Simulation summary

Within LAK + Boltzmann transport with a constant relaxation time, RhBi2 [P-1] (r2SCAN structure, axes a < b < c) (remark: the same calculation in r2SCAN missed its lab check on Hall coefficients for a constant mean free path; without dispersion, so weakly bound layers or chains may lie too far apart; a component's sign depends on the scattering that is assumed) is found to have an ordinary weak-field Hall coefficient at 295 K (negative if electron-like) (averaged over directions) of 11.6 ×10⁻¹⁰ m³/C. Ca2Hg [Pnma, orthorhombic] (r2SCAN structure, axes b < a < c) was studied in r2SCAN + Boltzmann transport with a constant relaxation time (remark: this method missed its lab check on Hall coefficients for a constant mean free path; so anisotropic that a polycrystal's value can lie far from the mean), where its ordinary weak-field Hall coefficient at 295 K (negative if electron-like) (field along a) equals -7.70 ×10⁻¹⁰ m³/C, its ordinary weak-field Hall coefficient at 295 K (negative if electron-like) (field along b) equals -12.2 ×10⁻¹⁰ m³/C, its ordinary weak-field Hall coefficient at 295 K (negative if electron-like) (field along c) equals -6.82 ×10⁻¹⁰ m³/C and its ordinary weak-field Hall coefficient at 295 K (negative if electron-like) (averaged over directions) equals -8.89 ×10⁻¹⁰ m³/C. Within PBEsol + Boltzmann transport with a constant mean free path, Pt2NiGe [Fmmm, orthorhombic] (r2SCAN structure, axes a < b < c) (remark: the same calculation in r2SCAN missed its lab check; the mean Hall coefficient's sign depends on the scattering that is assumed) is found to have an ordinary weak-field Hall coefficient at 295 K (negative if electron-like) (field along a) of 5.92 ×10⁻¹⁰ m³/C, an ordinary weak-field Hall coefficient at 295 K (negative if electron-like) (field along b) of 1.20 ×10⁻¹⁰ m³/C, an ordinary weak-field Hall coefficient at 295 K (negative if electron-like) (field along c) of -0.346 ×10⁻¹⁰ m³/C and an ordinary weak-field Hall coefficient at 295 K (negative if electron-like) (averaged over directions) of 2.25 ×10⁻¹⁰ m³/C. Ca6Ag16N [Im-3m, cubic] (r2SCAN structure) was studied in PBEsol + Boltzmann transport with a constant mean free path (remark: the same calculation in r2SCAN missed its lab check; the mean Hall coefficient's sign depends on the scattering that is assumed), where its ordinary weak-field Hall coefficient at 295 K (negative if electron-like) equals 10.3 ×10⁻¹⁰ m³/C. Within LAK + Boltzmann transport with a constant mean free path, BaRu2Ge2 [Fddd, orthorhombic] (r2SCAN structure, axes a < b < c) (remark: the same calculation in r2SCAN missed its lab check; the mean Hall coefficient's sign depends on the scattering that is assumed; so anisotropic that a polycrystal's value can lie far from the mean) is found to have an ordinary weak-field Hall coefficient at 295 K (negative if electron-like) (field along a) of 46.0 ×10⁻¹⁰ m³/C, an ordinary weak-field Hall coefficient at 295 K (negative if electron-like) (field along b) of -0.264 ×10⁻¹⁰ m³/C, an ordinary weak-field Hall coefficient at 295 K (negative if electron-like) (field along c) of -11.4 ×10⁻¹⁰ m³/C and an ordinary weak-field Hall coefficient at 295 K (negative if electron-like) (averaged over directions) of 11.5 ×10⁻¹⁰ m³/C. Within RPBE + Boltzmann transport with electron-phonon scattering, B1 YS (remark: the same calculation in r2SCAN missed its lab check on Hall coefficients for a constant mean free path) is found to have an ordinary weak-field Hall coefficient at 295 K (negative if electron-like) of -2.45 ×10⁻¹⁰ m³/C and a phonon-limited Hall mobility at 295 K of 8.1 cm²/(V s). Within PBEsol + Boltzmann transport with a constant mean free path, MoNiP2 [P6_3/mmc, hexagonal] (r2SCAN structure) (remark: the same calculation in r2SCAN missed its lab check; the mean Hall coefficient's sign depends on the scattering that is assumed) is found to have an ordinary weak-field Hall coefficient at 295 K (negative if electron-like) (field along a) of 1.73 ×10⁻¹⁰ m³/C, an ordinary weak-field Hall coefficient at 295 K (negative if electron-like) (field along c) of -8.57 ×10⁻¹⁰ m³/C and an ordinary weak-field Hall coefficient at 295 K (negative if electron-like) (averaged over directions) of -1.71 ×10⁻¹⁰ m³/C. LiRuIn2 [Fm-3m] was studied in r2SCAN + Boltzmann transport with electron-phonon scattering (remark: this method missed its lab check on Hall coefficients for a constant mean free path), where its ordinary weak-field Hall coefficient at 295 K (negative if electron-like) equals 0.488 ×10⁻¹⁰ m³/C and its phonon-limited Hall mobility at 295 K equals 4.3 cm²/(V s). Within LAK + Boltzmann transport with a constant mean free path, A15 V3As [Pm-3n] (r2SCAN structure) (remark: the same calculation in r2SCAN missed its lab check) is found to have an ordinary weak-field Hall coefficient at 295 K (negative if electron-like) of 8.25 ×10⁻¹⁰ m³/C. SrGa2H2 [P-3m1, trigonal] (r2SCAN structure) was studied in LAK + Boltzmann transport with a constant mean free path (remark: the same calculation in r2SCAN missed its lab check; its Fermi surface is small, so slight doping could change this greatly; the mean Hall coefficient's sign depends on the scattering that is assumed), where its ordinary weak-field Hall coefficient at 295 K (negative if electron-like) (field along a) equals -156 ×10⁻¹⁰ m³/C, its ordinary weak-field Hall coefficient at 295 K (negative if electron-like) (field along c) equals 97.2 ×10⁻¹⁰ m³/C and its ordinary weak-field Hall coefficient at 295 K (negative if electron-like) (averaged over directions) equals -71.4 ×10⁻¹⁰ m³/C. Within HSE06 + Boltzmann transport with a constant mean free path, YPdSn [Pnma, orthorhombic] (r2SCAN structure, axes b < a < c) (remark: the same calculation in r2SCAN missed its lab check; a component's sign depends on the scattering that is assumed) is found to have an ordinary weak-field Hall coefficient at 295 K (negative if electron-like) (field along a) of 6.16 ×10⁻¹⁰ m³/C, an ordinary weak-field Hall coefficient at 295 K (negative if electron-like) (field along b) of -0.529 ×10⁻¹⁰ m³/C, an ordinary weak-field Hall coefficient at 295 K (negative if electron-like) (field along c) of 3.17 ×10⁻¹⁰ m³/C and an ordinary weak-field Hall coefficient at 295 K (negative if electron-like) (averaged over directions) of 2.93 ×10⁻¹⁰ m³/C. C49 TiSi2 [Cmcm, orthorhombic] (r2SCAN structure, axes a < c < b) was studied in LAK + Boltzmann transport with a constant mean free path (remark: the same calculation in r2SCAN missed its lab check; a component's sign depends on the scattering that is assumed; so anisotropic that a polycrystal's value can lie far from the mean), where its ordinary weak-field Hall coefficient at 295 K (negative if electron-like) (field along a) equals -8.36 ×10⁻¹⁰ m³/C, its ordinary weak-field Hall coefficient at 295 K (negative if electron-like) (field along b) equals 0.441 ×10⁻¹⁰ m³/C, its ordinary weak-field Hall coefficient at 295 K (negative if electron-like) (field along c) equals -2.01 ×10⁻¹⁰ m³/C and its ordinary weak-field Hall coefficient at 295 K (negative if electron-like) (averaged over directions) equals -3.31 ×10⁻¹⁰ m³/C. Within LAK + Boltzmann transport with a constant mean free path, Ni3Si [Pm-3m] (r2SCAN structure) (remark: the same calculation in r2SCAN missed its lab check; the mean Hall coefficient's sign depends on the scattering that is assumed) is found to have an ordinary weak-field Hall coefficient at 295 K (negative if electron-like) of 0.666 ×10⁻¹⁰ m³/C. Within PBEsol + Boltzmann transport with a constant relaxation time, LuSi [Cmcm] (r2SCAN structure, axes c < a < b) (remark: the same calculation in r2SCAN missed its lab check on Hall coefficients for a constant mean free path; so anisotropic that a polycrystal's value can lie far from the mean) is found to have an ordinary weak-field Hall coefficient at 295 K (negative if electron-like) (field along a) of 0.614 ×10⁻¹⁰ m³/C, an ordinary weak-field Hall coefficient at 295 K (negative if electron-like) (field along b) of 2.79 ×10⁻¹⁰ m³/C, an ordinary weak-field Hall coefficient at 295 K (negative if electron-like) (field along c) of 5.46 ×10⁻¹⁰ m³/C and an ordinary weak-field Hall coefficient at 295 K (negative if electron-like) (averaged over directions) of 2.96 ×10⁻¹⁰ m³/C. Within r2SCAN + Boltzmann transport with a constant mean free path, HfP2 [Pnma, orthorhombic] (r2SCAN structure, axes b < a < c) (remark: this method missed its lab check; the mean Hall coefficient's sign depends on the scattering that is assumed; the bands' parts of the mean Hall coefficient nearly cancel, so unequal scattering could change even its sign; so anisotropic that a polycrystal's value can lie far from the mean) is found to have an ordinary weak-field Hall coefficient at 295 K (negative if electron-like) (field along a) of 35.5 ×10⁻¹⁰ m³/C, an ordinary weak-field Hall coefficient at 295 K (negative if electron-like) (field along b) of -43.0 ×10⁻¹⁰ m³/C, an ordinary weak-field Hall coefficient at 295 K (negative if electron-like) (field along c) of 2.35 ×10⁻¹⁰ m³/C and an ordinary weak-field Hall coefficient at 295 K (negative if electron-like) (averaged over directions) of -1.73 ×10⁻¹⁰ m³/C. SrAlGe [P-6m2, hexagonal] (r2SCAN structure) was studied in LAK + Boltzmann transport with a constant relaxation time (remark: the same calculation in r2SCAN missed its lab check on Hall coefficients for a constant mean free path; the lattice has imaginary phonons at 295 K in one or more functionals; the mean Hall coefficient's sign depends on the scattering that is assumed), where its ordinary weak-field Hall coefficient at 295 K (negative if electron-like) (field along a) equals 0.705 ×10⁻¹⁰ m³/C, its ordinary weak-field Hall coefficient at 295 K (negative if electron-like) (field along c) equals -0.163 ×10⁻¹⁰ m³/C and its ordinary weak-field Hall coefficient at 295 K (negative if electron-like) (averaged over directions) equals 0.416 ×10⁻¹⁰ m³/C. Within r2SCAN + Boltzmann transport with a constant mean free path, BaAu [Pnma] (r2SCAN structure, axes b < c < a) (remark: this method missed its lab check; the mean Hall coefficient's sign depends on the scattering that is assumed; the bands' parts of the mean Hall coefficient nearly cancel, so unequal scattering could change even its sign) is found to have an ordinary weak-field Hall coefficient at 295 K (negative if electron-like) (field along a) of -2.68 ×10⁻¹⁰ m³/C, an ordinary weak-field Hall coefficient at 295 K (negative if electron-like) (field along b) of -4.44 ×10⁻¹⁰ m³/C, an ordinary weak-field Hall coefficient at 295 K (negative if electron-like) (field along c) of 1.44 ×10⁻¹⁰ m³/C and an ordinary weak-field Hall coefficient at 295 K (negative if electron-like) (averaged over directions) of -1.89 ×10⁻¹⁰ m³/C. Within r2SCAN + SOC + Boltzmann transport with a constant relaxation time, L21 Ni2ZrSn (r2SCAN structure) (remark: the same calculation in r2SCAN missed its lab check on Hall coefficients for a constant mean free path) is found to have an ordinary weak-field Hall coefficient at 295 K (negative if electron-like) of 1.84 ×10⁻¹⁰ m³/C. Within PBEsol + Boltzmann transport with a constant mean free path, La3Ni2B2N3 [I4/mmm, tetragonal] (r2SCAN structure) (remark: the same calculation in r2SCAN missed its lab check; so anisotropic that a polycrystal's value can lie far from the mean) is found to have an ordinary weak-field Hall coefficient at 295 K (negative if electron-like) (field along a) of -4.09 ×10⁻¹⁰ m³/C, an ordinary weak-field Hall coefficient at 295 K (negative if electron-like) (field along c) of -1.36 ×10⁻¹⁰ m³/C and an ordinary weak-field Hall coefficient at 295 K (negative if electron-like) (averaged over directions) of -3.18 ×10⁻¹⁰ m³/C. SrHg2Sn2 [C2/m, monoclinic] (r2SCAN structure, axes b < c < a) was studied in r2SCAN + Boltzmann transport with a constant relaxation time (remark: this method missed its lab check on Hall coefficients for a constant mean free path; a component's sign depends on the scattering that is assumed), where its ordinary weak-field Hall coefficient at 295 K (negative if electron-like) (averaged over directions) equals -3.08 ×10⁻¹⁰ m³/C. Within r2SCAN + Boltzmann transport with a constant relaxation time, Pt3Ga [P4/mbm, tetragonal] (r2SCAN structure) (remark: this method missed its lab check on Hall coefficients for a constant mean free path; the mean Hall coefficient's sign depends on the scattering that is assumed) is found to have an ordinary weak-field Hall coefficient at 295 K (negative if electron-like) (field along a) of 0.809 ×10⁻¹⁰ m³/C, an ordinary weak-field Hall coefficient at 295 K (negative if electron-like) (field along c) of 2.77 ×10⁻¹⁰ m³/C and an ordinary weak-field Hall coefficient at 295 K (negative if electron-like) (averaged over directions) of 1.46 ×10⁻¹⁰ m³/C. C15 HfW2 [Fd-3m, cubic] (r2SCAN structure) was studied in r2SCAN + SOC + Boltzmann transport with a constant relaxation time (remark: the same calculation in r2SCAN missed its lab check on Hall coefficients for a constant mean free path; the mean Hall coefficient's sign depends on the scattering that is assumed), where its ordinary weak-field Hall coefficient at 295 K (negative if electron-like) equals 1.34 ×10⁻¹⁰ m³/C. KB6 [Pm-3m, cubic] (r2SCAN structure) was studied in r2SCAN + Boltzmann transport with a constant relaxation time (remark: this method missed its lab check on Hall coefficients for a constant mean free path), where its ordinary weak-field Hall coefficient at 295 K (negative if electron-like) equals 3.13 ×10⁻¹⁰ m³/C. Ca3Tl5 [Cmcm, orthorhombic] (r2SCAN structure, axes b < a < c) was studied in r2SCAN + Boltzmann transport with a constant mean free path (remark: this method missed its lab check; a component's sign depends on the scattering that is assumed; the bands' parts of the mean Hall coefficient nearly cancel, so unequal scattering could change even its sign), where its ordinary weak-field Hall coefficient at 295 K (negative if electron-like) (field along a) equals -6.04 ×10⁻¹⁰ m³/C, its ordinary weak-field Hall coefficient at 295 K (negative if electron-like) (field along b) equals 0.724 ×10⁻¹⁰ m³/C, its ordinary weak-field Hall coefficient at 295 K (negative if electron-like) (field along c) equals 0.907 ×10⁻¹⁰ m³/C and its ordinary weak-field Hall coefficient at 295 K (negative if electron-like) (averaged over directions) equals -1.47 ×10⁻¹⁰ m³/C. Within r2SCAN + Boltzmann transport with a constant mean free path, LuNiGe3 [Cmmm, orthorhombic] (r2SCAN structure, axes c < a < b) (remark: this method missed its lab check; a component's sign depends on the scattering that is assumed; the bands' parts of the mean Hall coefficient nearly cancel, so unequal scattering could change even its sign; so anisotropic that a polycrystal's value can lie far from the mean) is found to have an ordinary weak-field Hall coefficient at 295 K (negative if electron-like) (field along a) of -0.629 ×10⁻¹⁰ m³/C, an ordinary weak-field Hall coefficient at 295 K (negative if electron-like) (field along b) of 4.38 ×10⁻¹⁰ m³/C, an ordinary weak-field Hall coefficient at 295 K (negative if electron-like) (field along c) of -2.26 ×10⁻¹⁰ m³/C and an ordinary weak-field Hall coefficient at 295 K (negative if electron-like) (averaged over directions) of 0.498 ×10⁻¹⁰ m³/C. Within r2SCAN + SOC + Boltzmann transport with a constant mean free path, LaAuIn [P-62m] (r2SCAN structure) (remark: the same calculation in r2SCAN missed its lab check; so anisotropic that a polycrystal's value can lie far from the mean) is found to have an ordinary weak-field Hall coefficient at 295 K (negative if electron-like) (field along a) of 3.88 ×10⁻¹⁰ m³/C, an ordinary weak-field Hall coefficient at 295 K (negative if electron-like) (field along c) of 14.7 ×10⁻¹⁰ m³/C and an ordinary weak-field Hall coefficient at 295 K (negative if electron-like) (averaged over directions) of 7.47 ×10⁻¹⁰ m³/C. InTaS2 [P-6m2] (r2SCAN structure) was studied in LAK + Boltzmann transport with a constant relaxation time (remark: the same calculation in r2SCAN missed its lab check on Hall coefficients for a constant mean free path; a component's sign depends on the scattering that is assumed; so anisotropic that a polycrystal's value can lie far from the mean), where its ordinary weak-field Hall coefficient at 295 K (negative if electron-like) (field along a) equals 2.96 ×10⁻¹⁰ m³/C, its ordinary weak-field Hall coefficient at 295 K (negative if electron-like) (field along c) equals 0.290 ×10⁻¹⁰ m³/C and its ordinary weak-field Hall coefficient at 295 K (negative if electron-like) (averaged over directions) equals 2.07 ×10⁻¹⁰ m³/C. SrPtIn2 [Cmcm, orthorhombic] (r2SCAN structure, axes a < c < b) was studied in r2SCAN + SOC + Boltzmann transport with a constant mean free path (remark: the same calculation in r2SCAN missed its lab check), where its ordinary weak-field Hall coefficient at 295 K (negative if electron-like) (field along a) equals -6.14 ×10⁻¹⁰ m³/C, its ordinary weak-field Hall coefficient at 295 K (negative if electron-like) (field along b) equals 2.77 ×10⁻¹⁰ m³/C, its ordinary weak-field Hall coefficient at 295 K (negative if electron-like) (field along c) equals -2.04 ×10⁻¹⁰ m³/C and its ordinary weak-field Hall coefficient at 295 K (negative if electron-like) (averaged over directions) equals -1.80 ×10⁻¹⁰ m³/C. Within HSE06 + Boltzmann transport with a constant mean free path, Li3Tl [Fm-3m, cubic] (r2SCAN structure) (remark: the same calculation in r2SCAN missed its lab check) is found to have an ordinary weak-field Hall coefficient at 295 K (negative if electron-like) of 0.623 ×10⁻¹⁰ m³/C. Within HSE06 + Boltzmann transport with a constant mean free path, CuBe2 [Fd-3m, cubic] (r2SCAN structure) (remark: the same calculation in r2SCAN missed its lab check; the mean Hall coefficient's sign depends on the scattering that is assumed) is found to have an ordinary weak-field Hall coefficient at 295 K (negative if electron-like) of 0.369 ×10⁻¹⁰ m³/C. Within LAK + Boltzmann transport with a constant mean free path, ZrSi2-type LuGe2 (r2SCAN structure, axes c < a < b) (remark: the same calculation in r2SCAN missed its lab check; so anisotropic that a polycrystal's value can lie far from the mean) is found to have an ordinary weak-field Hall coefficient at 295 K (negative if electron-like) (field along a) of 2.42 ×10⁻¹⁰ m³/C, an ordinary weak-field Hall coefficient at 295 K (negative if electron-like) (field along b) of 1.20 ×10⁻¹⁰ m³/C, an ordinary weak-field Hall coefficient at 295 K (negative if electron-like) (field along c) of 5.34 ×10⁻¹⁰ m³/C and an ordinary weak-field Hall coefficient at 295 K (negative if electron-like) (averaged over directions) of 2.99 ×10⁻¹⁰ m³/C. Within PBEsol + Boltzmann transport with a constant relaxation time, ScRhGe [P-62m, hexagonal] (r2SCAN structure) (remark: the same calculation in r2SCAN missed its lab check on Hall coefficients for a constant mean free path; the mean Hall coefficient's sign depends on the scattering that is assumed; so anisotropic that a polycrystal's value can lie far from the mean) is found to have an ordinary weak-field Hall coefficient at 295 K (negative if electron-like) (field along a) of 3.61 ×10⁻¹⁰ m³/C, an ordinary weak-field Hall coefficient at 295 K (negative if electron-like) (field along c) of -12.3 ×10⁻¹⁰ m³/C and an ordinary weak-field Hall coefficient at 295 K (negative if electron-like) (averaged over directions) of -1.71 ×10⁻¹⁰ m³/C.